Compound & Space group & Method & Remark & Result & expt. \\
\hline
BN & Fmm2 & rev-vdW-DF2 & - & calculated band gap 3.38 eV & BN (phase not stated): band gap = 6.4 eV (300 K, indirect) \\
WTaNb2C4 & P4/mmm, no. 123 & DFT-PBEsol & doubtful & density of states within about 0.2 eV of the Fermi level 0.374 states/eV per atom & - \\